Calculated properties

Formula	Case	Theory	Remark	Core-level Hf 4f7/2 binding-energy shift (relative to the substrate's own line) [eV]
aminated monoclinic HfO2(001), with 3.8 bridging NH2 and 3.8 bridging OH per nm²	surface Hf atom (bonded to 5 O and N, and to O of the adsorbate; 1.2 Å below the adsorbate-free surface's top heavy atom) beside reacted H2O (split into OH (on Hf) and H (on N)), coverage 0.95 per nm²	HSE06 ΔSCF on r²SCAN+rVV10 geometries	its lab check passed, but had no case like this; the surface is metastable, as it has a lower form; other products may be lower; less sure for a transition metal in a compound	-0.03